Crystal & Symmetry & System & Method & Remark & Result \\
\hline
Al(CH3)2I adsorbed on the Cu(111) surface & - & - & rev-vdW-DF2 & - & shortest bond from adsorbate Al to surface Cu 2.64 Å; shortest bond from adsorbate I to surface Cu 2.76 Å; Al-C bond length within the adsorbate 1.98 Å; Al-I bond length within the adsorbate 3.04 Å \\
AlN & P63mc & ordered alloy with Sc on 1 of 4 Al sites, wurtzite structure, neutral Al3ScN4 cell of symmetry P3m1, Sc fills whole (0001) planes, in tension along [0001], other stresses relaxed & r2SCAN meta-GGA & not checked against measurements; earlier instabilities weren't tested & ideal tensile strength (first peak of the true stress) 35.5 GPa; engineering tensile strain at the peak stress 16.5 %; change in the ideal tensile strength from the pure host's -16.8 % \\
gaseous Te(tBu) & - & name: (tert-butyl)tellurium & ωB97M-V without VV10//ωB97X-D3(BJ) & - & dipole moment 1.57 D \\
a free-standing (100) film of 8 cation layers cut from tetragonal (P42/nmc) ZrO2 & - & indexed on a 3.6 × 3.6 × 5.2 Å cell, with 1 × (O added as a peroxide) on each face per 37 Å² cell & r²SCAN+rVV10 & not checked against measurements; it may have no barrier to the lower form; only metastable & effective coordination number in cation layer 1 (counted from the surface, mean of both faces) 5.7; effective coordination number in cation layer 2 (counted from the surface, mean of both faces) 7.2; effective coordination number in cation layer 3 (counted from the surface, mean of both faces) 7.0; effective coordination number in cation layer 4 (counted from the surface, mean of both faces) 6.8 \\
clean TiN(100) & - & Ru atom (bonded to 6 C, and to N of the surface) of intact adsorbed (benzene)(1,3-cyclohexadiene)ruthenium, surface coverage 0.86 nm⁻² & RPBE ΔSCF on r²SCAN+rVV10 geometries & not checked against measurements; partly dissociated, with a bond stretched by over 18%; less sure for a transition metal in a compound & core-level Ru 3d5/2 binding-energy shift (relative to Ru bonded to 10 C in gaseous Ru(C6H6)(chd), after adding the adsorbate-free surface's work function) -2.68 eV \\
gaseous AsH(OH) & - & name: hydrido(hydroxo)arsenic & ωB97X-D3(BJ) & - & zero-point energy 0.563 eV \\
gas-phase dissociative electron attachment e⁻ + Pt(CO)2(CNMe) → Pt(CO)2⁻ + CNMe & - & CNMe: methyl isocyanide & r²SCAN-D4//ωB97X-D3(BJ) & not checked against measurements & thermochemical threshold energy at 0 K 0.22 eV \\
monoclinic hafnium oxide & - & Rh atom occupying a Hf lattice site, total magnetic moment 1 μB for q = -4 and 0 μB for q = -5 & r2SCAN meta-GGA & one charge is never the lowest (negative U); the host also self-traps holes; such values missed their lab check & emission width at 0 K (hole capture at charge -5) 0.41 eV \\
adsorbed Ru monomer on a pseudomorphic Pd double layer on W(110) & - & - & r²SCAN+rVV10 & the added element's arrangement is assumed & distance to the nearest Pd atom (at the easiest hop's saddle) 2.38 Å; height above the clean surface's outermost atom (at the easiest hop's saddle) 1.60 Å; Bader charge (at the easiest hop's saddle) 0.42 e; magnitude of its Hirshfeld spin moment (at the easiest hop's saddle) 2.99 μB \\
Ni in place of one Rh atom in the top plane of the Rh(110) surface & - & - & BEEF-vdW on rescaled rev-vdW-DF2 geometries & the same calculation in rev-vdW-DF2 missed its lab check on pure metals & substitution energy (Ni taken from ferromagnetic solid Ni, Rh returned to solid Rh) -0.07 eV; segregation energy (from the like site 5.2 Å deep, negative if this site is favored) -0.21 eV \\
OH-terminated amorphous SiO2 (4.1 OH nm⁻²) & - & reaction O-H* + Mo(PhEt)2 → O-Mo(PhEt)(PhEt·H)* (Mo(PhEt)2 = bis(ethylbenzene)molybdenum) at a full inhibitor layer of trimethoxy(propyl)silane (bound by Si(nPr)(OMe)3 + H* → SiC5H13O2* + CH4O; 2.8 per nm²), less one molecule per cell,, 1.45 nm² surface unit cell, gas-phase pressure of 10 Pa & transition-state theory on rev-vdW-DF2//r²SCAN+rVV10 & not checked against measurements; a spectator ligand has slipped on or left its metal; an unconfirmed saddle; one patch of a glass that a learned potential made; the slab has a lower form; with estimated vibrations & log10 of the reverse rate constant in s⁻¹ (250 °C) 9.5 \\
GaMe3 adsorbed on fluorinated rutile TiO2(110), with 5.2 terminal F and 5.2 bridging F per nm² & - & coverage 0.87 per nm², reacted: split into GaCH3 (on F and O) and C2H6 (unbound), 2 Ga-C bonds opened and 1 C-C bond formed & HSE06-D3//r²SCAN+rVV10 & not checked against measurements; depends on the slab's thickness; the surface is metastable, as it has a lower form; other products may be lower & reactive adsorption energy from the gas (negative if exothermic) -2.69 eV \\
silicon & - & B substitutional adjacent to a Mn interstitial defect, lowest-energy configuration for each charge state & HSE06 hybrid DFT & - & lowest principal value of the elastic dipole (positive if it expands the crystal) (charge 0) -8.0 eV; middle principal value of the elastic dipole (positive if it expands the crystal) (charge 0) -6.0 eV; highest principal value of the elastic dipole (positive if it expands the crystal) (charge 0) -4.8 eV \\
theta-Al2O3 & C2/m & N on O's site, in its lowest form at each charge & r2SCAN meta-GGA & its two charges lie on unlike sites or axes; not checked against measurements & transition level above valence band (0/-1) 1.90 eV; pressure coefficient of the transition level's height above the valence band (0/-1) 7 meV/GPa; pressure coefficient of the transition level's depth below the conduction band (0/-1) 38 meV/GPa \\
Ru(0001)-p(2×2)-O (θ = 1/4, hcp sites) & - & Ru atom (bonded to 10 C) of intact adsorbed RuCp2, surface coverage 0.99 nm⁻² & r²SCAN ΔSCF on r²SCAN+rVV10 geometries & not checked against measurements; less sure for a transition metal in a compound & core-level Ru 3d5/2 binding-energy shift (relative to Ru bonded to 10 C in gaseous RuCp2, after adding the adsorbate-free surface's work function) -0.32 eV; initial-state part of the Ru 3d5/2 shift (relative to Ru bonded to 10 C in gaseous RuCp2, after adding the adsorbate-free surface's work function) 1.42 eV; final-state (screening) part of the Ru 3d5/2 shift (relative to Ru bonded to 10 C in gaseous RuCp2, after adding the adsorbate-free surface's work function) -1.74 eV \\
amorphous oxide of In and Zn in the atomic ratio 5:1 & - & O atom (bonded to 3 In; 3.70 Å from the defect) at an O vacancy (charge 0; the missing O was bonded to 3 In and 1 Zn; nearest metals In at 1.8 Å, Zn at 2.4 Å, In at 2.6 Å, In at 2.7 Å and In at 3.0 Å) & r2SCAN meta-GGA & such values missed their lab check; a learned potential made the glass; it may ionize in a larger cell & quadrupole coupling C_Q of ¹⁷O 5.65 MHz; field-gradient asymmetry η 0.68 \\
adsorbate-free Co(0001) & - & reaction Ru(dmbd)(CO)3 → Ru(dmbd)(CO)2* + CO* (dissociative adsorption; dmbd = 2,3-dimethylbutadiene), cell cross-section 0.84 nm² parallel to the surface & RPBE//r²SCAN+rVV10 & not checked against measurements & adsorption energy before reaction (negative if bound) 0.08 eV; reaction energy (from the separated reactants to the product) -0.46 eV; reaction energy (from the separated reactants to the product, at the best site found) -0.48 eV \\
a-InGaZnO4 model prepared by cooling at 270 K/ps & - & O atom (bonded to 1 Ga and 3 Zn; 3.22 Å from the defect) at an O vacancy holding one H (charge -1; as H on metal; the missing O was bonded to 2 In and 1 Ga; nearest metals Zn at 1.5 Å, In at 1.9 Å, Zn at 2.1 Å, Zn at 2.6 Å and Ga at 3.0 Å) & HSE06 on r²SCAN geometries & such values missed their lab check; a learned potential made the glass; metals trap two of the electrons, and in HSE06 such forms are almost never as stable as charge +1; includes a lasting rearrangement of the glass & quadrupole coupling C_Q of ¹⁷O -2.45 MHz \\
Mo(110) slab with a p(2×1) array of O adatoms in threefold-coordinated hollows (½ monolayer) & - & Cl atom (bonded to 3 Mo of the surface) of reacted MoOCl4 (split into Cl3MoO (on Mo and O) and Cl (on Mo)), surface coverage 0.89 nm⁻² & r²SCAN+rVV10 & other products may be lower & shortest bond length Cl-Mo (to the surface) 2.47 Å; longest bond length Cl-Mo (to the surface) 2.63 Å; height above the adsorbate-free surface's top heavy atom 0.9 Å \\
the reaction Ir(C2H5)(CO)3* → Ir(CO)3* + C2H5* on Al/Ir-terminated IrAl(110) & - & - & rev-vdW-DF2 & this method puts whole depositions too far uphill & reaction energy (each species adsorbed separately) -0.14 eV \\
HfBe2 & #191 & r2SCAN-relaxed structure & PBEsol + Boltzmann transport with a constant mean free path & the same calculation in r2SCAN missed its lab check; the lattice has imaginary phonons at 295 K in one or more functionals & apparent carrier density from the size of the mean Hall coefficient at 295 K 4.50 ×10²² cm⁻³; Hall mobility at 295 K per nm of mean free path 1.51 cm²/(V s) \\
gas-phase reaction ZnCl(NiPr2) → ZnCl(NHiPr) + propene & - & - & CCSD(T)//PBE0-D3(BJ) & not checked against measurements & reaction enthalpy at 298 K 81.9 kJ/mol \\
diffusion of subsurface F toward the Al(111) surface & - & 2.0 F atoms/nm², from the lowest-energy site at a depth of 2.15–4.3 Å to the lowest-energy site within 2.15 Å below the surface & BEEF-vdW on rescaled rev-vdW-DF2 geometries & not checked against measurements & overall barrier (without zero-point energy) 0.62 eV \\
a 5-atom Pt cluster on bare cubic TaN(100), distorted & - & lowest flat-lying form & DFT (PBEsol) & a soft, vacancy-free slab, unlike the real crystal & shortest Pt-Pt distance within the cluster 2.58 Å; shortest distance to a surface Ta atom 2.45 Å; net Bader charge on the cluster -2.56 e; net Hirshfeld spin moment on the cluster 0.0 μB; adhesion energy against the free cluster frozen in this shape (positive if bound) 14.18 eV \\
B in place of one Al atom 2.8 Å below the Al-terminated RuAl(100) surface & - & - & rev-vdW-DF2 & this method missed its lab check on pure metals & substitution energy (B taken from gaseous BH3 minus 3/2 H2, Al returned to solid Al) 1.24 eV; segregation energy (from the like site 5.8 Å deep, negative if this site is favored) 0.25 eV \\
AsH3 on β-Si3N4(0001) with surface coverages of 6.0 NH2/nm² and 6.0 NH/nm² & - & molecular adsorption, coverage 0.67 nm⁻² & r²SCAN+rVV10 & - & deformation energy of the surface 0.01 eV; deformation energy of the adsorbate 0.00 eV; interaction energy of the deformed adsorbate and surface -0.26 eV; nonlocal dispersion term of the adsorption energy -0.15 eV; zero-point energy change on adsorption 0.03 eV; highest harmonic wavenumber of the adsorbate 2213 cm-1 \\
gas-phase conversion of WOCl4 to WO(NH2NH)Cl3 via protonolysis by N2H4 with release of HCl & - & - & CCSD(T)//ωB97X-D3(BJ) & the same calculation in ωB97M-V missed its lab check on transition metals' reaction enthalpies & reaction enthalpy at 298 K -39.6 kJ/mol \\
an O vacancy in amorphous In-Ga-Zn oxide (In:Ga:Zn = 5:1:6) & - & 162-atom sample no. 7 & HSE06 (relaxed in HSE06) & a learned potential made the glass; not checked against measurements; the highest saddle's energy is only estimated; corrected for the glass's own relaxation & long-range migration barrier from the deepest site (charge +2) 1.29 eV \\
elementary step *AlH(acac) → *AlH + *acac on the Al/Sc termination of Al3Sc(111) & - & acac: acetylacetonate & r²SCAN+rVV10//rev-vdW-DF2 & the same calculation in rev-vdW-DF2 missed its lab check; DFT didn't follow the whole path & activation barrier from the adsorbed reactant 0.83 eV \\
Si–Ge bond cleavage in Si(GeH3)2(OH)-GeH3 (a cluster model of SiGe) by HF2⁻ in aqueous solution & - & 1 M etchant, 3 more waters treated explicitly, associative channel & LC-ωPBE-D3(BJ)/SMD//B3LYP-D4 & this method missed its lab check; the change with temperature is unreliable; ωB97M-V's barriers for Ge and SiGe are far above those from measured etch rates & log10 of the Eyring rate per bond in s⁻¹ (80 °C, 1 mol/L of etchant) -1.2 \\
Li2PdAl & #216 & monocrystalline with (111) top facet, current flow in the plane of that facet and normal to [10-1], zero surface specularity & r²SCAN + a Boltzmann size-effect model & not checked against measurements; its bulk resistivity comes from a calculation that missed its lab check & square-wire resistivity at 295 K (5 nm wide) 22.9 μΩ cm; square-wire resistivity at 295 K (10 nm wide) 15.1 μΩ cm; square-wire resistivity at 295 K (20 nm wide) 11.1 μΩ cm \\
atomic F adlayer on Si-terminated C54-TiSi2(111) & - & 1.36 nm² of surface per periodic cell & RPBE//rev-vdW-DF2 & not checked against measurements; the surface itself rearranges & mean formation energy per adsorbate (4.4 per nm², against F2(g)) -3.68 eV; mean formation energy per adsorbate (6.6 per nm², against F2(g)) -3.66 eV; mean formation energy per adsorbate (8.8 per nm², against F2(g)) -3.66 eV \\